First-principles data

## BaScAuS3 (space group P21/m)
r²SCAN+rVV10 results
remark: doubtful: it includes the strain energy of another functional's geometry
E_form: -1.79 eV atom⁻¹

## C3N (space group Cmmm, No. 65), neutral C_N, periodic cell with 32 atoms
rev-vdW-DF2 results
remark: doubtful: the moment doesn't fit the electron count, so bands are partly filled on this k-mesh
calculated HOMO-LUMO gap: 0.000 eV

## W2B (space group I4/mcm, No. 140), F_B, site fraction 1/8
vdW-DF3-opt2 results
N(E) within ~0.4 eV of EF: 0.609 states/eV per atom

## Rb3MgH5 (space group I4/mcm, No. 140), Na_Rb (8-fold site), site fraction 1/12
r²SCAN+rVV10 results
remark: doubtful: it includes the strain energy of another functional's geometry
substitution energy: 0.43 eV

## Sn2GeTe3Se (space group Cm, No. 8)
AM05 results
remark: doubtful: it includes the strain energy of another functional's geometry
E_form: -0.19 eV atom⁻¹

## Bi2O2S (space group Pnnm, No. 58), (100) facet, 7.6 Å thick film
DFT-HSE06 results
IP: 5.43 eV

## NbMo2Al8 (space group C2/m)
DFT-PBEsol results
bulk elastic modulus: 143 GPa

## Y7Sc7Te2Se12 (space group P1, No. 1), dopants on nearby sites
PET-MAD-S 1.6 (machine-learned potential) results
remark: doubtful: the cell, or its vacuum, may be too small for this result
binding energy Eb of the defect pair (negative for attraction): -0.032 eV

## Mn2ZnO6 (space group P-31m, No. 162), neutral Cu_i, periodic cell with 27 atoms
MS-PBEl results
remark: doubtful: the run may have ended in a false, metastable or unconverged electronic or spin state
N(E) within ~0.4 eV of EF: 0.410 states/eV per atom
spin polarization around the Fermi energy: 66.02 %
net magnetic moment of the simulation cell (spin only): 15.42 μ_B
max. atomic spin moment ms: 2.627 μ_B

## Zr3RuFe2 (space group P4/mmm), (101) surface, 6.0 Å film
HISS results
net magnetization: 0.53 μ_B/atom

## CaPtZn3 (space group Cmcm, No. 63), (110) facet, 20.5 Å thick film
DFT-HSE06 results
work function: 3.90 eV

## La2Ir3CoSi4 (space group P-4m2), Ba substituting for La, 1 in 6
r²SCAN+rVV10 results
N(E) within ~0.4 eV of EF: 0.462 states/eV per atom